First-principles data

subsurface F interstitial in tetragonal MoSi₂(110), Mo/Si-terminated, F coverage 9.3 atoms/nm² (5 per cell), most weakly bound atom at its most stable site 2.15–4.3 Å below the surface, the rest staying adsorbed by rev-vdW-DF2 (remark: this method missed its lab check on pure metals; metastable, as a structure with a displaced host atom lies lower; reference state: metastable, as a structure with a displaced host atom lies lower) => relative energy vs. surface F 4.55 eV